| Compound | Symmetry | Case | Functional | Remark | Result |
|---|---|---|---|---|---|
| TiSi2 | P6_222 | C40 phase, pure shear stress on the (0001) plane in the [01-10] direction | r2SCAN | - | energy increase ΔE relative to the unsheared crystal at 21% shear strain 157.6 meV per atom; energy increase ΔE relative to the unsheared crystal at 23.5% shear strain 189.0 meV per atom; energy increase ΔE relative to the unsheared crystal at 24.5% shear strain 201.3 meV per atom; energy increase ΔE relative to the unsheared crystal at 25.4% shear strain 211.7 meV per atom; energy increase ΔE relative to the unsheared crystal at 26.2% shear strain 220.9 meV per atom; energy increase ΔE relative to the unsheared crystal at 28% shear strain 240.5 meV per atom |
| zinc-blende ZnSe | F-43m | Au on Zn's site, net spin 1 μB at charge 0 and 0 μB at charge -1 | HISS | from an extrapolated curve; such barriers missed their lab check, and real ones can be far lower | classical barrier for hole capture at charge state -1 (configuration-coordinate diagram) 0.43 eV |
| gaseous Rh(hfac)(C2H4)2 | - | name: bis(ethylene)(hexafluoroacetylacetonato)rhodium | G0W0@ωB97X-D3(BJ)//ωB97X-D3(BJ) | not checked against measurements | binding energy of occupied level 31, counted from the highest, with levels of like energy grouped 23.7 eV; binding energy of occupied level 32, counted from the highest, with levels of like energy grouped 24.6 eV; binding energy of occupied level 33, counted from the highest, with levels of like energy grouped 24.6 eV; binding energy of occupied level 34, counted from the highest, with levels of like energy grouped 25.5 eV; binding energy of occupied level 35, counted from the highest, with levels of like energy grouped 32.6 eV; binding energy of occupied level 36, counted from the highest, with levels of like energy grouped 38.3 eV |
| the product complex of the gas-phase ligand exchange SnHCl3 + AlH3 → SnH2Cl2 + AlH2Cl | - | singlet | ωB97X-D3(BJ) | - | entropy relative to the separated reactants at 298 K and 1 bar -134.8 J/(mol K); chlorine–aluminum interatomic distance for the additional bond joining the reactants 2.38 Å; Cl-Al Mayer bond order (extra bond between the reactants) 0.51; Σq_Hirshfeld (atoms of reactant 1) 0.02 e |
| F⁻ attack on the germanium model cluster Ge(GeH3)(OH)F-GeH3 with Ge–Ge bond rupture in aqueous solution | - | extra explicit waters: 3, etchant: 1 M, mechanism: associative | ωB97M-V/C-PCM//B3LYP-D4 | this method missed its lab check; the change with temperature is unreliable; ωB97M-V's barriers for Ge and SiGe are far above those from measured etch rates | common logarithm of the transition-state theory (TST) rate per bond per second in 1 molar etchant at 80 °C -5.9 |
| a bilayer of WSiGeN4 (N-Si-N-W-N-Ge-N from the bottom) on WSi2N4 in AbBcBbA AbBcBbA stacking | - | sites lettered from the bottom, anions in capitals, strained to a common lattice | LDA | not checked against measurements | E − E(AbBcBbA BcCaCcB) 44.67 meV per unit cell; interlayer gap Δz between the interfacial atomic planes 3.645 Å; electrostatic potential difference (vacuum above minus vacuum below) -537.6 mV |
| borosilicate glass (BSG) with 4 B atoms per 15 Si atoms (Si30B8O72 cell) | - | one NH3 molecule, most favorable site in one cell, center to nearest glass atom 2.19 Å before insertion, shortest contact after insertion 1.67 Å for N–B, no thermal motion | r2SCAN+rVV10 | the glass is a bond-switching model | highest harmonic vibrational wavenumber of the guest in the rigid glass 3490 cm^-1; 2nd highest harmonic frequency from the guest-only partial Hessian 3470 cm^-1; guest harm. vib. freq. (3rd highest, glass fixed) 3380 cm^-1; harmonic vibrational frequency of the guest's 4th highest mode with the glass atoms frozen 1630 cm^-1; harmonic vibrational frequency of the guest's 5th highest mode with the glass atoms frozen 1620 cm^-1; harmonic vibrational frequency of the guest's 6th highest mode with the glass atoms frozen 1350 cm^-1 |
| amorphous In-Zn oxide (In:Zn = 2:1) | - | O atom (bonded to 1 In and 2 Zn; 3.90 Å from the defect) at an O vacancy (charge +2; the missing O was bonded to 3 In and 1 Zn; nearest metals In at 2.3 Å, Zn at 2.4 Å, In at 2.7 Å, In at 2.8 Å and In at 3.0 Å) | LAK on r2SCAN geometries | such values missed their lab check; a learned potential made the glass; includes a lasting rearrangement of the glass; the sign means little, as η is near 1 | ¹⁷O C_Q 2.05 MHz |
| substitutional Si on the C site near the SiO2/4H-SiC(1-100) interface | - | layer: amorphous SiO2, distance from interface 2: 0.2 Å, bonded atoms: 1 O + 3 Si | HSE06 | one site in one model | total spin magnetisation in charge state 0 0.00 Bohr magnetons; Si–O bond length, the shortest bond of the Si atom, in charge state 0 1.655 Å; IAO partial charge on Si (charge state 0) 0.36 e |
| CH3 adsorbed on Al/Ir-terminated IrAl(110) precovered with 15.6 Ir per nm² | - | 1.02 nm² cell | RPBE//rev-vdW-DF2 | the same calculation in rev-vdW-DF2 missed its lab check on clean surfaces; an adsorbed state may be short-lived | binding energy to the surface (negative if bound) -2.00 eV; weakening of adsorption relative to the clean surface (positive if weaker) -0.43 eV |
| hexagonal BN | - | C substitutional on B adjacent to an Al substitutional on B, at the measured lattice, charge +1, C1 symmetry, atom: the defect's C, with 3 N as neighbours | HSE06 | - | largest wavenumber from the one-atom partial Hessian (rest of the lattice frozen) 1278 cm^-1 |
| gaseous MoCl4(NCMe)2 | - | name: bis(acetonitrile)tetrachloromolybdenum | PBE0-D3(BJ)//ωB97X-D3(BJ) | not checked against measurements; the ion may have a lower form | adiabatic electron affinity 2.47 eV |
| amorphous Ga2O3 | - | Ga atom (bonded to 4 O; to 5 O without the defect; 2.21 Å from the defect) at an O vacancy (charge +2; the missing O was bonded to 3 Ga; nearest metals Ga at 2.1 Å, Ga at 2.2 Å, Ga at 3.0 Å, Ga at 3.1 Å and Ga at 3.3 Å) | r2SCAN | not checked against measurements; a learned potential made the glass; without the cell's charged background, about 0.2 eV higher per unit of positive charge; with the core hole its sign may differ | initial-state Ga 1s core-level shift (CLS) from the mean Ga binding energy in the defect-free film 0.47 eV; initial-state Ga 1s core-level binding energy shift relative to the same atom in the defect-free structure 0.67 eV |
| an N vacancy with added 2 H near the interface of pseudomorphic Al0.25Ga0.75N on GaN(0001) | - | 1.6 Å into the GaN from interface 1, the Ga face, (0001), of GaN against Al0.25Ga0.75N | r2SCAN | one site in one model; its depth differs with its charge; not checked against measurements | total energy gain from adding 2 free H atoms, charge state +2 throughout 3.75 eV |
| reactant-side complex of the gas-phase abstraction Nb(N(CH3)2)5 + OH = Nb(CH3NCH2)(N(CH3)2)4 + H2O | - | doublet state | PW6B95-D3(BJ)//ωB97X-D3(BJ) | not checked against measurements | enthalpy relative to the separated reactants at 298 K -202.6 kJ mol⁻¹ |
| NiSi2 | Fm-3m | La substitutional on Ni | r2SCAN | - | La Bader charge 1.24 e; La site moment, m(La) 0 Bohr magnetons; defect relaxation volume 27.1 Å^3; shortest La-Si interatomic distance 2.81 Å; shortest La-Ni interatomic distance 2.96 Å |
| wurtzite GaN | - | Mn substitutional on Ga adjacent to a Ge substitutional on Ga, charge 0, spin 5/2, about C1 symmetry, nucleus: Ga with 4 N at 1.89 to 2.01 Å, 3.18 Å from the atom with the most spin | HSE06 | the isotropic part lacks core polarization | A_iso(⁶⁹Ga) 9.54 MHz; axial hyperfine coupling constant b of ⁶⁹Ga (with A∥ = a + 2b) 0.57 MHz |
| heavily doped GaSb (F-43m) with 3.12% substitution of Sb by Te ([Te] = 5.5×10²⁰ cm⁻³) | - | neutral dopants in a periodic supercell, lattice constants fixed at the undoped r2SCAN+rVV10 values, without SOC | r2SCAN | the same calculation in HSE06 missed its lab check | optical band gap widening of the undoped host with the same number of electrons in the rigid-band model 0.592 eV; electron optical mass (pristine host, rigid-band model, same carrier concentration) 0.171 mₑ; unscreened plasma energy of the undoped host in the rigid-band approximation at the same electron concentration 2.11 eV |
| clean 4H-SiC(11-20) surface | - | surface Si atom (bonded to 3 C, and to Cl of the adsorbate; 0.1 Å below the adsorbate-free surface's top heavy atom; one of 2 alike) beside reacted SiH2Cl2 (split into ClH2Si (on C and Si) and Cl (on Si)), surface coverage 0.93 nm⁻² | PBEsol ΔSCF on r2SCAN+rVV10 geometries | its lab check passed, but had no case like this; other products may be lower | BE(Si 2p3/2) relative to E_vac of the surface prior to adsorption (single-line experimental calibration) 105.87 eV; silicon 2p3/2 core-electron binding energy shift (ΔCEBE) from the same level in the substrate 0.30 eV |
| parallel bilayer of H-WTe2 on HfS2 in AbC CaC stacking | - | sites labeled bottom to top, uppercase for anions and lowercase for cations, strained to the same lattice parameter | r2SCAN+rVV10 | not checked against measurements; rough, as the gap is nearly or fully closed | energy relative to AbC AbA stacking 74.31 meV per unit cell; interlayer gap Δz between the interfacial atomic planes 3.888 Å; electrostatic potential difference (vacuum above minus vacuum below) 274.8 mV |
| amorphous mixed oxide of indium, gallium and zinc in the atomic proportions 4:1:1 | - | In atom (with a share of the trapped electrons; neighbours O at 2.01, 2.16 and 2.19 Å; nearest metal In at 2.74 Å; 4.03 Å from the defect) at interstitial H (charge -1; as a hydroxyl; nearest metals In at 2.6 Å, In at 2.7 Å, In at 2.7 Å, In at 3.0 Å and In at 3.1 Å) | HSE06 ΔSCF on r2SCAN geometries | not checked against measurements; a learned potential made the glass; it may ionize in a larger cell; metals trap two of the electrons, and in HSE06 such forms are almost never as stable as charge +1; without the cell's charged background, about 0.2 eV higher per unit of positive charge | indium 3d core-level binding energy minus its mean value in the film without defects -0.71 eV |
| ZrB2 | P6/mmm | dissolved Sc, rich limits set by the pure elements or spontaneous vacancies, ignoring other compounds | RPBE on r2SCAN geometries | the same calculation in r2SCAN missed its lab check; may not be converged with the cell's size; this route is in doubt | activation energy for Zr-vacancy-mediated diffusion at equilibrium under Zr-rich conditions, referenced to the most stable site 10.91 eV; activation energy for Zr-vacancy-mediated diffusion at equilibrium under B-rich conditions, referenced to the most stable site 7.92 eV |
| the reaction Ir(cod)(Cp)* → Ir(Cp)* + cod* on Ir(111) precovered with 7.4 O per nm² | - | 1.61 nm² cell, cod: 1,5-cyclooctadiene | r2SCAN+rVV10//rev-vdW-DF2 | the same calculation in rev-vdW-DF2 missed its lab check on clean surfaces' barriers; any barrier to entering the layer is left out; DFT didn't follow the whole path | apparent activation energy relative to the gas-phase reactant -0.27 eV |
| Hf | P6_3/mmc | mode I cleavage on (0001), cut across the 2.52 Å interlayer gap | r2SCAN | r2SCAN probably overstates the clean faces' magnetism | max. atomic magnetic moment (rigid opening displacement δ = 1.9 Å) 0.27 Bohr magnetons; max. atomic magnetic moment (rigid opening displacement δ = 2.6 Å) 0.38 Bohr magnetons; max. atomic magnetic moment (rigid opening displacement δ = 3.6 Å) 0.44 Bohr magnetons; maximum local magnetic moment at large rigid separation 0.47 Bohr magnetons |